Q: What does r²SCAN+rVV10 give for tetragonal (P4mm) PbTiO3(001) sandwiched between SrO-terminated SrRuO3(001) electrodes under short-circuit conditions (17-cation-layer film, TiO2 termination, biaxial epitaxial strain of -3%, SrRuO3 (cubic perovskite) strained to the film lattice, abrupt monodomain model, polarization pointing from the first layer to the last) (remark: not checked against measurements)?
A: The layer-projected DOS at the Fermi energy, cation layer 13 is 0.0018 per eV per cation, the layer-projected DOS at the Fermi energy, cation layer 14 is 0.0032 per eV per cation, the layer-projected DOS at the Fermi energy, cation layer 15 is 0.39 per eV per cation, the layer-projected DOS at the Fermi energy, cation layer 16 is 0.0065 per eV per cation and the layer-projected DOS at the Fermi energy, cation layer 17 is 0.62 per eV per cation.

Task: estimate the r²SCAN+rVV10 result for tetragonal (P4mm) PbZr0.5Ti0.5O3(001) sandwiched between SrO-terminated SrRuO3(001) electrodes under short-circuit conditions (17 cation planes thick, ending in (Zr,Ti)O2, ordered alloy, cubic perovskite SrRuO3 strained to fit the film, abrupt single-domain model, planes counted from the interface that the polarization points away from) (remark: not checked against measurements).
Answer: layer-projected DOS at the Fermi energy, cation layer 13 3.7e-05 per eV per cation, layer-projected DOS at the Fermi energy, cation layer 14 4.8e-05 per eV per cation, layer-projected DOS at the Fermi energy, cation layer 15 0.0011 per eV per cation, layer-projected DOS at the Fermi energy, cation layer 16 0.0021 per eV per cation and layer-projected DOS at the Fermi energy, cation layer 17 0.052 per eV per cation

Task: estimate the r²SCAN+rVV10 result for a shorted capacitor of tetragonal (P4mm) KNbO3 (001) between V(001) electrodes (17 cation planes thick, ending in NbO2, bcc V strained to fit the film, abrupt single-domain model, planes counted from the interface that the polarization points away from) (remark: not checked against measurements; the electrode is strained by up to 5.8%).
Answer: layer-projected DOS at the Fermi energy, cation layer 13 0.0022 per eV per cation, layer-projected DOS at the Fermi energy, cation layer 14 0.00018 per eV per cation, layer-projected DOS at the Fermi energy, cation layer 15 0.013 per eV per cation, layer-projected DOS at the Fermi energy, cation layer 16 0.0016 per eV per cation and layer-projected DOS at the Fermi energy, cation layer 17 0.19 per eV per cation

Q: What does r²SCAN+rVV10 give for a tetragonal P4mm BaTiO3(001) ferroelectric capacitor with V(001) electrodes under short-circuit boundary conditions (17 cation planes thick, ending in BaO, bcc V strained to fit the film, abrupt single-domain model, polarity named as it started, planes counted from the interface that the polarization points away from) (remark: not checked against measurements; the electrode is strained by up to 5.9%; the film lost most of its polarization as it relaxed)?
A: The layer-projected DOS at the Fermi energy, cation layer 13 is 0.011 per eV per cation, the layer-projected DOS at the Fermi energy, cation layer 14 is 0.74 per eV per cation, the layer-projected DOS at the Fermi energy, cation layer 15 is 0.0081 per eV per cation, the layer-projected DOS at the Fermi energy, cation layer 16 is 0.58 per eV per cation and the layer-projected DOS at the Fermi energy, cation layer 17 is 0.033 per eV per cation.

Task: estimate the r²SCAN+rVV10 result for a tetragonal P4mm KNbO3(001) slab between two Ir-terminated IrAl(001) contacts held at the same potential (17 cation-containing layers counted from one interface to the other in the polarization direction, KO facing the electrodes, IrAl of CsCl type strained into registry with the film, atomically abrupt, monodomain) (remark: not checked against measurements; the electrode is strained by up to 6.1%).
Answer: layer-projected DOS at the Fermi energy, cation layer 13 0.00013 per eV per cation, layer-projected DOS at the Fermi energy, cation layer 14 0.017 per eV per cation, layer-projected DOS at the Fermi energy, cation layer 15 0.0023 per eV per cation, layer-projected DOS at the Fermi energy, cation layer 16 0.32 per eV per cation and layer-projected DOS at the Fermi energy, cation layer 17 0.22 per eV per cation

Q: What does r²SCAN+rVV10 give for a tetragonal P4mm BaTiO3(001) ferroelectric capacitor with Ag(001) electrodes under short-circuit boundary conditions (17 cation planes thick, ending in TiO2, fcc Ag strained to fit the film, abrupt single-domain model, planes counted from the interface that the polarization points away from) (remark: not checked against measurements)?
A: The layer-projected DOS at the Fermi energy, cation layer 13 is 1.1 per eV per cation, the layer-projected DOS at the Fermi energy, cation layer 14 is 0.012 per eV per cation, the layer-projected DOS at the Fermi energy, cation layer 15 is 0.75 per eV per cation, the layer-projected DOS at the Fermi energy, cation layer 16 is 0.0076 per eV per cation and the layer-projected DOS at the Fermi energy, cation layer 17 is 0.24 per eV per cation.

Q: What does r²SCAN+rVV10 give for a tetragonal P4mm KNbO3(001) ferroelectric capacitor with Pd(001) electrodes under short-circuit boundary conditions (17 cation planes thick, ending in KO, fcc Pd strained to fit the film, abrupt single-domain model, planes counted from the interface that the polarization points away from) (remark: not checked against measurements)?
A: The layer-projected DOS at the Fermi energy, cation layer 13 is 6.3e-06 per eV per cation, the layer-projected DOS at the Fermi energy, cation layer 14 is 0.0041 per eV per cation, the layer-projected DOS at the Fermi energy, cation layer 15 is 0.00016 per eV per cation, the layer-projected DOS at the Fermi energy, cation layer 16 is 0.050 per eV per cation and the layer-projected DOS at the Fermi energy, cation layer 17 is 0.013 per eV per cation.

Task: estimate the r²SCAN+rVV10 result for a tetragonal P4mm KNbO3(001) ferroelectric capacitor with Au(001) electrodes under short-circuit boundary conditions (17 cation planes thick, ending in KO, fcc Au strained to fit the film, abrupt single-domain model, planes counted from the interface that the polarization points away from) (remark: not checked against measurements).
Answer: layer-projected DOS at the Fermi energy, cation layer 13 1.2e-06 per eV per cation, layer-projected DOS at the Fermi energy, cation layer 14 0.0012 per eV per cation, layer-projected DOS at the Fermi energy, cation layer 15 2.4e-05 per eV per cation, layer-projected DOS at the Fermi energy, cation layer 16 0.012 per eV per cation and layer-projected DOS at the Fermi energy, cation layer 17 0.0072 per eV per cation

Task: estimate the r²SCAN+rVV10 result for tetragonal (P4mm) BaTiO3(001) sandwiched between RuO2-terminated SrRuO3(001) electrodes under short-circuit conditions (21 cation planes thick, ending in BaO, cubic perovskite SrRuO3 strained to fit the film, abrupt single-domain model, planes counted from the interface that the polarization points away from) (remark: not checked against measurements).
Answer: layer-projected DOS at the Fermi energy, cation layer 13 9.6e-08 per eV per cation, layer-projected DOS at the Fermi energy, cation layer 14 1.7e-05 per eV per cation, layer-projected DOS at the Fermi energy, cation layer 15 1.4e-06 per eV per cation, layer-projected DOS at the Fermi energy, cation layer 16 0.00024 per eV per cation, layer-projected DOS at the Fermi energy, cation layer 17 2e-05 per eV per cation and layer-projected DOS at the Fermi energy, cation layer 18 0.0032 per eV per cation